r²SCAN+U gives HfCrRbF7 [Cmc2_1] a calculated density of 5.01 g/cc and a ΔE vs. competing phases of 17 meV per atom.
r²SCAN+U gives Li4Fe5P6O24 [P-1] a calculated density of 3.30 g/cc and a ΔE vs. competing phases of 21 meV per atom.
DFT (r2SCAN) gives CoTaB2 [Pnma] a calculated density of 11.56 g/cc, a cohesive energy Ec of 6.88 eV per atom and a total DOS at the Fermi energy of 0.33 per eV per atom.
DFT (r2SCAN) predicts that Ni3K7O6 [P4/mmm] has a calculated density of 2.67 g/cc and a cohesive energy Ec of 3.54 eV per atom.
r²SCAN+rVV10 gives SnAg2Tl2Te4 [Ibam] a calculated density of 7.31 g/cc, a ΔE vs. competing phases of 30 meV per atom, a cohesive energy Ec of 2.93 eV per atom and a total DOS at the Fermi energy of 0.06 per eV per atom.
DFT-PBE gives MoS2Cl3 [Immm] a calculated density of 2.89 g/cc, a ΔE vs. competing phases of 63 meV per atom and a cohesive energy Ec of 3.45 eV per atom.
DFT (r2SCAN) predicts that Zn2P2Se6 [R-3] has a calculated density of 4.61 g/cc, a ΔE vs. competing phases of 2 meV per atom and a cohesive energy Ec of 2.87 eV per atom.
DFT (r2SCAN) predicts that NaGe2N3 [C2/c] has a calculated density of 4.69 g/cc and a cohesive energy Ec of 4.15 eV per atom.
r²SCAN+rVV10 gives gamma-PdCl2 a calculated density of 4.53 g/cc and a cohesive energy Ec of 3.07 eV per atom. Experiment gives PdCl2 (phase not stated) a density of 4 g/cm³ (291 K) and a cohesive energy of 2.83 eV per atom (heats of formation).
DFT (r2SCAN) predicts that scheelite-type BiLiF4 has a calculated density of 6.22 g/cc, a ΔE vs. competing phases of -1 meV per atom and a cohesive energy Ec of 4.03 eV per atom.
r²SCAN+rVV10 predicts that Mn2OSe [P-4m2] has a calculated density of 5.04 g/cc, a ΔE vs. competing phases of 43 meV per atom and a cohesive energy Ec of 4.50 eV per atom.
DFT-PBE gives CrSr2O3 [Immm] a calculated density of 5.07 g/cc, a ΔE vs. competing phases of 31 meV per atom and a cohesive energy Ec of 5.15 eV per atom.
DFT (r2SCAN) predicts that BeZr2SiS [P-6m2] has a calculated density of 5.17 g/cc, a ΔE vs. competing phases of 31 meV per atom, a cohesive energy Ec of 5.74 eV per atom and a total DOS at the Fermi energy of 0.19 per eV per atom.
r²SCAN+rVV10 predicts that MoAcBO6 [P2_1] has a calculated density of 5.91 g/cc, a ΔE vs. competing phases of -9 meV per atom and a cohesive energy Ec of 6.58 eV per atom.
DFT (r2SCAN) gives K3OCl [R-3] a calculated density of 1.91 g/cc, a ΔE vs. competing phases of 24 meV per atom and a cohesive energy Ec of 2.91 eV per atom.
DFT (r2SCAN) predicts that MgBaSe2 [R-3m] has a calculated density of 4.76 g/cc, a ΔE vs. competing phases of 124 meV per atom and a cohesive energy Ec of 4.01 eV per atom.